Computed values

## TaNbSb2 (Imm2, orthorhombic)
PET-OMAD-S (machine-learned potential) results
shear modulus (VRH average): 65.62 GPa
Hill-averaged Young's modulus: 170.3 GPa
Voigt-Reuss-Hill Poisson ratio ν_VRH: 0.297
polycrystalline P-wave velocity: 4.687 km/s
transverse sound velocity v_t of the polycrystalline aggregate: 2.516 km/s
θ_D from the mean sound velocity: 304.6 K